Formula; Symmetry; System; Functional; Atomic volume [Å3/atom]
TaAl2; P4/nmm, no. 129; -; r2SCAN; 17.5
WTa2Mo6; P-31m; -; HSE06; 15.9
LaHfNbO6; P-31c; +1% biaxial strain in the (0001) plane; PBEsol; 14.2
Ag2Hf2NbPO10; C2, no. 5; -; MACE-MPA-0 (machine-learned potential); 14.8
RuSn; P63/mmc; -; HISS; 19.3
Ni2Li; P-3m1; -; PET-OMat-S (machine-learned potential); 11.1
SnZrCl6; R-3, no. 148; -0.8% strain applied along the [0001] axis; PET-MAD-S 1.6 (machine-learned potential); 27.9
ZrRuCoP2; I-4m2, no. 119; -; r2SCAN; 13.6
NaBrF2; P63/mmc; at 16 GPa; PBEsol; 13.7
InGa7Se6S2; P3m1, no. 156; -2% strain applied along the [11-20] axis; r²SCAN+D3(BJ); 24.1
NiGe2; I4/mcm, no. 140; -; PBEsol; 14.2
Zn4CdS2Te3; Cm, no. 8; -; HSE06; 26.2